Computed values

According to r²SCAN, IrZn4 in C2/c (spin-unpolarized) has an enthalpy of formation of -0.25 eV atom⁻¹.

At the r²SCAN+rVV10 level, Ba2SrPb2Sn4 in C2/m shows an average volume per atom of 35.0 Å^3/atom.

According to r²SCAN+rVV10, BiNiO2F in Imma has an average volume per atom of 12.3 Å^3/atom.

At the r²SCAN+rVV10 level, Cu3SF in P2_12_12_1 shows a ρ of 6.04 g/cm³, an energy relative to the most stable decomposition products of 69 meV per atom and an atomisation energy per atom of 3.89 eV atom⁻¹.

According to r²SCAN, YFeRhSi2 in P4/nmm has an enthalpy of formation of -0.87 eV atom⁻¹.

At the r²SCAN+U level, La5Cr5O14 in C2/c shows a maximum local magnetic moment of 2.65 μ_B, a saturation magnetisation μ_0M_s of 0.00 T and a magnetic energy difference ΔE = E_other − E_FM (lowest-energy other order) of -144 meV per magnetic atom.

At the r²SCAN+rVV10 level, YCuNiS4 in P-1 shows an enthalpy of formation of -1.03 eV atom⁻¹.

According to HSE06, ZrTiCu2Al2 in I-42d has a computed band-gap energy of 0.00 eV.

At the r²SCAN+rVV10 level, Au4MoTe4 in P1 shows a ρ of 10.85 g/cm³, an energy relative to the most stable decomposition products of 84 meV per atom, an atomisation energy per atom of 3.53 eV atom⁻¹ and a N(E_F) of 0.24 per eV per atom.

At the r²SCAN level, AgNbO4 in P2/c shows an average volume per atom of 12.2 Å^3/atom.

According to r²SCAN, TiNbNi2 in P-3m1 has an enthalpy of formation of -0.29 eV atom⁻¹.

According to r²SCAN, Ru2CuSn in Pm has a ρ of 10.90 g/cm³, an energy relative to the most stable decomposition products of 85 meV per atom, an atomisation energy per atom of 4.92 eV atom⁻¹ and a N(E_F) of 0.46 per eV per atom.

At the r²SCAN level, Rh3F4 in R-3 (remark: the magnetic order is undecided) shows a maximum local magnetic moment of 0.65 μ_B, a saturation magnetisation μ_0M_s of 0.12 T and a magnetic energy difference ΔE = E_other − E_FM (lowest-energy other order) of 1 meV per magnetic atom.

According to r²SCAN, ZnGaN2 in R-3m has a computed min. direct gap of 0.12 eV.

According to r²SCAN, Y4V5Ni3 in R-3m has a magnetic moment per atom of 0.12 μB per atom.

At the r²SCAN+rVV10 level, vacancy-ordered double perovskite cesium tin(IV) bromide shows a magnetic moment per atom of 0.00 μB per atom.

At the r²SCAN level, Sc2BiTe in P6_3/mmc shows an average volume per atom of 26.5 Å^3/atom.

According to r²SCAN+U+rVV10, CoSnNbO6 in P-31m has a computed min. direct gap of 2.40 eV.

According to r²SCAN, AlSiCN in Pna2_1 has an average volume per atom of 10.4 Å^3/atom.

At the r²SCAN level, IrSiO4 in P2_1 (remark: the magnetic order is undecided) shows a magnetic moment per atom of 0.01 μB per atom.

According to r²SCAN+U, Ba8Mn3Os4WO24 in R-3m (remark: the magnetic order is undecided) has a magnetic moment per atom of 0.00 μB per atom.

According to r²SCAN, Be3SiS5 in P6_3mc has an enthalpy of formation of -0.83 eV atom⁻¹.

According to r²SCAN, Fe6Rh2Pt in P-3m1 (remark: with spin-orbit coupling) has an energy relative to the most stable decomposition products of 31 meV per atom.

According to r²SCAN, In4C in Pmma has a magnetic moment per atom of 0.00 μB per atom.